First-principles data

Cu2 Ge1 Mg1 Se4 (I4̄2m)
functional: DFT-r2SCAN
r2SCAN-BTE phonon thermal conductivity at 300 K, maximised over all directions: 5.08 W m⁻¹ K⁻¹

Bi2 La4 O9 (P1)
functional: DFT-r2SCAN
r2SCAN-BTE phonon thermal conductivity at 300 K, maximised over all directions: 1.59 W m⁻¹ K⁻¹

antifluorite beryllium carbide
functional: DFT-r2SCAN
r2SCAN-BTE phonon thermal conductivity at 300 K, maximised over all directions: 108.93 W m⁻¹ K⁻¹

stannite-type copper zinc silicon selenide
functional: r²SCAN+rVV10
r2SCAN-BTE phonon thermal conductivity at 300 K, maximised over all directions: 6.19 W m⁻¹ K⁻¹

ordered Ta₀.₅Nb₀.₅O₂ (C2/m)
functional: DFT-r2SCAN
r2SCAN-BTE phonon thermal conductivity at 300 K, maximised over all directions: 14.79 W m⁻¹ K⁻¹

Mg3 Se2 Te1 (Cmc2₁), temperature: 300
functional: DFT-r2SCAN
r2SCAN-BTE phonon thermal conductivity at 300 K, maximised over all directions: 11.02 W m⁻¹ K⁻¹
lattice contribution to the thermal conductivity at 300 K (directional average, single isotope per element, r2SCAN + BTE): 10.08 W m⁻¹ K⁻¹
r2SCAN BTE 4ph share of heat-carrying phonon scattering at T = 300 K: 13.2 %
cutoff MFP giving half of the total lattice thermal conductivity at 300 K by the BTE with the r2SCAN meta-GGA: 97.8 nm
κ_lat along the a axis at 300 K from the phonon Boltzmann equation in r2SCAN: 8.54 W m⁻¹ K⁻¹
κL along b at 300 K (r2SCAN, phonon BTE): 9.15 W m⁻¹ K⁻¹

Sn1 Te4 Y2 (C2/m)
functional: r²SCAN+rVV10
r2SCAN-BTE phonon thermal conductivity at 300 K, maximised over all directions: 1.45 W m⁻¹ K⁻¹

ordered Ga₀.₂Al₀.₈Sb (Imm2)
functional: DFT-r2SCAN
r2SCAN-BTE phonon thermal conductivity at 300 K, maximised over all directions: 42.77 W m⁻¹ K⁻¹
increase in κL from natural abundance to isotopically pure at 300 K in r2SCAN: 2.2 %

Sn2P2Se6 (P21/c)
functional: r²SCAN+rVV10
r2SCAN-BTE phonon thermal conductivity at 300 K, maximised over all directions: 0.59 W m⁻¹ K⁻¹

Sc2OSe2 (P21/c), temperature: 300
functional: DFT-r2SCAN
r2SCAN-BTE phonon thermal conductivity at 300 K, maximised over all directions: 3.67 W m⁻¹ K⁻¹
lattice contribution to the thermal conductivity at 300 K (directional average, single isotope per element, r2SCAN + BTE): 3.39 W m⁻¹ K⁻¹
r2SCAN BTE 4ph share of heat-carrying phonon scattering at T = 300 K: 5.6 %
cutoff MFP giving half of the total lattice thermal conductivity at 300 K by the BTE with the r2SCAN meta-GGA: 35.7 nm
κ_lat along the a axis at 300 K from the phonon Boltzmann equation in r2SCAN: 3.06 W m⁻¹ K⁻¹
κL along b at 300 K (r2SCAN, phonon BTE): 3.33 W m⁻¹ K⁻¹

AgCd2AlSe2S2 (Cm)
functional: r²SCAN+rVV10
r2SCAN-BTE phonon thermal conductivity at 300 K, maximised over all directions: 1.31 W m⁻¹ K⁻¹

B1 calcium polonide
functional: DFT-r2SCAN
r2SCAN-BTE phonon thermal conductivity at 300 K, maximised over all directions: 8.06 W m⁻¹ K⁻¹

I4 Na1 Sb1 (C2/m)
functional: r²SCAN+rVV10
r2SCAN-BTE phonon thermal conductivity at 300 K, maximised over all directions: 1.50 W m⁻¹ K⁻¹

SnSi2Te6 (C2/c)
functional: r²SCAN+rVV10
r2SCAN-BTE phonon thermal conductivity at 300 K, maximised over all directions: 0.87 W m⁻¹ K⁻¹

Cd1 Mg1 S4 Zn2 (I4̄), temperature: 300
functional: r²SCAN+rVV10
r2SCAN-BTE phonon thermal conductivity at 300 K, maximised over all directions: 10.17 W m⁻¹ K⁻¹
lattice contribution to the thermal conductivity at 300 K (directional average, single isotope per element, r2SCAN + BTE): 10.14 W m⁻¹ K⁻¹
r2SCAN BTE 4ph share of heat-carrying phonon scattering at T = 300 K: 14.5 %
cutoff MFP giving half of the total lattice thermal conductivity at 300 K by the BTE with the r2SCAN meta-GGA: 201.2 nm
κ_lat along the a axis at 300 K from the phonon Boltzmann equation in r2SCAN: 10.17 W m⁻¹ K⁻¹
κL along b at 300 K (r2SCAN, phonon BTE): 10.17 W m⁻¹ K⁻¹

CdGaSbS (R3m)
functional: r²SCAN+rVV10
r2SCAN-BTE phonon thermal conductivity at 300 K, maximised over all directions: 12.75 W m⁻¹ K⁻¹